Crystal, System, Theory, Remark, "Hf 4f7/2 binding energy (referenced to the vacuum level of the adsorbate-free surface, calibrated to one measured line) [eV]"
bare monoclinic-phase HfO2 (001) substrate, "surface Hf atom (bonded to 6 O, and to F of the adsorbate; 1.2 Å below the adsorbate-free surface's top heavy atom) beside intact adsorbed hexafluorobutadiene, adsorbed at an areal density of 0.95/nm²", r2SCAN ΔSCF on r2SCAN+rVV10 geometries, "its lab check passed, but had no case like this; the surface is metastable, as it has a lower form; its calibration, in a metal, may not carry over; at best metastable, as a reacted form is lower; a bond of the surface opens; less sure for a transition metal in a compound", 22.38